formula; case; method; remark; Bader charge of the attacked Ga [e]; Bader charge of the leaving O [e]; Bader charge of the molecule's Cl [e]; Bader charge of the transferred H [e]
amorphous InGaZnO4 network; reaction Ga-O + HCl → Ga-Cl + H-O of one molecule with one Ga-O bond, at one 1.87 Å bond picked as typical, with the attacked Ga bonded to 5 O, and the leaving O to 1 Ga, 2 Zn and 1 In at angles of 103°, 106° and 131° to the bond, in the product; r²SCAN+rVV10; "a learned potential made the glass; other bonds change too; the molecule falls apart with no barrier; the attacked bond doesn't fully break"; 1.88; -1.31; -0.67; 0.63